Within DFT (r2SCAN), tetragonal MnPt5Zn4 (No. 123) is found to have a cell volume per atom of 14 Å3/atom.
rhombohedral La2ZnHfO6 (No. 148) was studied in r²SCAN shifted to the HSE06 gap, where its refractive index extrapolated to infinite wavelength equals 2.04, its optical permittivity ε_opt equals 4.15, its index of refraction at 589 nm equals 2.07, its birefringence in the long-wavelength limit equals 0.083, its birefringence (λ = 589 nm) equals 0.087 and its Abbe no. equals 46.
orthorhombic Sr3Pt2Au (No. 65) was studied in DFT (r2SCAN), where its unscreened plasma frequency equals 4.45 eV, its root mean square (RMS) electron velocity on the Fermi surface equals 7.55 ×10⁵ m/s, its figure of merit ρ0λ equals 20.2 ×10⁻¹⁶ Ω m², its minimum plasma frequency equals 4.22 eV, its maximum plasma frequency equals 4.59 eV and its product of bulk resistivity and mean free path (ρ0λ) along the optimal axis equals 17.8 ×10⁻¹⁶ Ω m².
Within DFT (r2SCAN), monoclinic Y2Mg3Cu4 (No. 12) is found to have a width of the energy range where the principal components of Re ε differ in sign of 0.00 eV and an average interband dielectric loss factor ε″ over the 800–2500 nm band of 41.
Within hybrid DFT (HSE06), rhombohedral TlAgB2Cl8 (No. 148) is found to have a computed VBM–CBM gap of 5.6 eV.
Within DFT (r2SCAN), tetragonal MoRh6Ga (No. 123) is found to have a Vzz at the Mo nucleus of 0.78 ×10²¹ V/m², an EFG asymmetry (Mo) of 0.00, a magnitude of the Mo quadrupole coupling constant of 0.412 MHz, a highest-frequency Mo NQR line of 0.124 MHz, a Vzz at the Ga nucleus of 1.05 ×10²¹ V/m² and an EFG asymmetry (Ga) of 0.00.
Within r²SCAN+rVV10, rhombohedral NH4(HF)3F (No. 161) is found to have an elastic stiffness C11 of 45.9 GPa, an elastic stiffness C12 of 24.2 GPa, an elastic stiffness C13 of 10.5 GPa, an elastic stiffness C33 of 25.8 GPa, an elastic stiffness C44 of 4.3 GPa and an elastic stiffness C14 of 1.2 GPa.
monoclinic Pd8SiSb2 (No. 12) was studied in DFT (r2SCAN), where its unscreened plasma frequency equals 4.21 eV, its root mean square (RMS) electron velocity on the Fermi surface equals 6.26 ×10⁵ m/s, its figure of merit ρ0λ equals 18.9 ×10⁻¹⁶ Ω m², its minimum plasma frequency equals 3.01 eV, its maximum plasma frequency equals 5.19 eV and its product of bulk resistivity and mean free path (ρ0λ) along the optimal axis equals 13.5 ×10⁻¹⁶ Ω m².
rhombohedral NaNdS2 (No. 166) was studied in hybrid DFT (HSE06) (remark: 4f levels left out), where its computed VBM–CBM gap equals 3.1 eV.
Within DFT (r2SCAN), hexagonal CaZnPb (No. 186) is found to have an ε″ (interband, 0.5 eV) of 1.6, an ε″ (interband, 0.75 eV) of 7.9, an ε″ (interband, 1 eV) of 14, an ε″ (interband, 1.25 eV) of 19, an ε″ (interband, 1.5 eV) of 23 and an ε″ (interband, 2 eV) of 48.
tetragonal Ti3Ni12Si (No. 123) was studied in DFT (r2SCAN), where its shortest Ni–Ni distance equals 2.44 Å, its shortest Ni–Si bond length equals 2.44 Å and its shortest Ti–Ni bond length equals 2.51 Å.
Within DFT (r2SCAN), Hf2Pd2Cu2InGa (P-4m2) is found to have a Ga 4p PDOS at EF (states/eV/Ga atom) of 0.26.